Computed values

Compound & Space group & System & Functional & Remark & Highest Γ-point phonon frequency [cm⁻¹] & experiment \\
\hline
Na3ZnYSe4 & P-43m & - & PET-OMat-S (machine-learned potential) & without LO-TO splitting & 251 & - \\
Hf$_{2}$ZrSnO$_{8}$ & Pmm2, No. 25 & - & MACE-MPA-0 (machine-learned potential) & without LO-TO splitting & 658 & - \\
BaSrZr2O6 & Pmm2 & - & MACE-MPA-0 (machine-learned potential) & without LO-TO splitting & 746 & - \\
cassiterite (stannic oxide) & - & (110)-plane biaxial strain: +2.4% & rigid-ion Morse (force field) & without LO-TO splitting & 824 & unstrained SnO2 (rutile, P42/mnm): highest zone-centre phonon 782 cm⁻¹ (single crystal, B2g, Raman active) \\
CdZnHg$_{2}$Te$_{4}$ & P$\bar{4}$2m, No. 111 & uniaxial strain ε = +2% along [001] & DFT-LDA & without LO-TO splitting & 173 & - \\
B2 TiRu & Pm-3m & -2.4% biaxial strain in the (001) plane, other dimensions held & PET-OMAD-S (machine-learned potential) & without LO-TO splitting & 246 & - \\
InGaAs$_{2}$ & P3m1, No. 156 & biaxially strained by -1.5% in the (0001) plane, cell otherwise fixed & GGA-PBE & without LO-TO splitting & 240 & - \\
InGaS$_{3}$ & R32, No. 155 & - & GGA-PBEsol & without LO-TO splitting & 348 & - \\
Nb$_{2}$S$_{5}$ & I4/mmm, No. 139 & - & MACE-MPA-0 (machine-learned potential) & without LO-TO splitting & 442 & - \\
CaCdGeP$_{2}$ & P6$_{3}$mc, No. 186 & - & SevenNet-l3i5 (machine-learned potential) & without LO-TO splitting & 266 & - \\
Au$_{3}$SbBi$_{2}$ & P3m1, No. 156 & - & PET-OMAD-S (machine-learned potential) & without LO-TO splitting & 181 & - \\
Ba$_{2}$AlSbO$_{6}$ & P4/mmm, No. 123 & - & GGA-PBEsol & without LO-TO splitting & 672 & - \\